CaLaPt4 [Immm] by rMS-RPBEl -> computed band gap 0.0 eV
Ag2HfSeTe2 [Cmc21] by HSE06 (remark: doubtful) -> electron effective mass 0.43 electron masses